Computed values

compound  space group  case  functional  remark  result  experimental value
trigonal ordered Zn2PI0.5Br0.5  P3m1, No. 156  superlattice with 1/1 periodicity  PET-OMat-S+D3(BJ) (machine-learned potential)  -  Hill-averaged shear modulus GH 11.71 GPa; modulus of elasticity (Hill average) 31.49 GPa; elastic modulus C11 91.00 GPa; elastic modulus C12 42.10 GPa; elastic modulus C13 9.80 GPa; elastic modulus C33 39.14 GPa  -
antiperovskite Mn3GaC  Pm-3m  -  r²SCAN  -  electronic density of states near the Fermi level (within about 0.4 eV) 0.797 states/eV per atom; spin polarization around the Fermi energy -33.45 %; highest spin moment of any atom 2.276 μ_B  ordered moment 1.8 μB (cubic perovskite type, for Mn, 4.2 K, antiferromagnetic state, neutron diffraction)
ordered GaSe0.5S0.5  -  two-dimensional structure, 2L, θ = 180°, S atop Ga  PBE+D3(BJ)  -  lattice constant a 3.679 angstrom; average distance from each atom to its closest neighbor 2.409 angstrom; z_max − z_min of the atomic positions 12.60 angstrom; interlayer separation d (center to center) 7.879 angstrom  -
monoclinic NbWS2Se2  Pm, No. 6  superlattice with 1/1 periodicity  PBE+D3(BJ)  -  ΔEf -0.9 eV/atom  -
monoclinic Ga4PAsBiSb  Cm, No. 8  superlattice with 1/1 periodicity  rSCAN  -  calculated energy gap 0.0 eV  -
monoclinic ordered Ta0.5Nb0.5MoS4  Pm, No. 6  superlattice with 2/2 periodicity  rVV10  -  ΔEf -1.1 eV/atom  -
orthorhombic ordered PdSi0.5Ge0.5  Pmc21, No. 26  superlattice with 1/1 periodicity  GGA-PBE  -  ΔEf -0.5 eV/atom  -
orthorhombic Ba3SrBiSb (barium strontium bismuth antimonide)  Imm2, No. 44  superlattice with 1/1 periodicity  r²SCAN  -  calculated energy gap 0.0 eV  -
GaS (gallium(II) sulfide)  -  two-dimensional structure, two monolayers in the same orientation, sulfur above gallium  PET-MAD-S 1.6+D3(BJ) (machine-learned potential)  -  interlayer binding energy Eb of the two sheets 0.299 J/m²  -
rhombohedral AgNbO3 (silver niobate)  R-3c, No. 167  -  GGA-PBEsol  -  ΔEf -1.9 eV/atom  -
InPN2  -  two-dimensional structure  LDA  doubtful  electron work function 4.4 eV  -
tetragonal ordered Ga0.5Al0.5As0.5P0.5  P-4m2, No. 115  superlattice with 2/2 periodicity  GGA-PBEsol  -  calculated energy gap 1.3 eV  -
orthorhombic InAl2PAs2  Imm2, No. 44  -  LDA  -  hole eff. mass (directional harmonic avg.) 0.179 mₑ  -
rhombohedral ordered K0.25Na0.25Li0.5Cl0.5I0.5  R3m, No. 160  superlattice with 1/1 periodicity  PBE+D3  -  ΔEf -1.8 eV/atom  -
cubic Cu3RhN (copper rhodium nitride)  Pm-3m, No. 221  -  LDA  doubtful: it includes the strain energy of another functional's geometry  ΔEf 0.3 eV/atom  -
trigonal intermetallic Ni2SnBi  P-3m1, No. 164  superlattice with 2/2 periodicity  r²SCAN  -  mass density 10.25 g/cm^3; average distance from each atom to its closest neighbor 2.586 angstrom; lattice constant a 4.022 angstrom; lattice parameter c 10.29 angstrom; mean Bi–neighbor distance (6 nearest neighbors) 2.674 angstrom; mean Sn–neighbor distance (6 nearest neighbors) 2.636 angstrom  -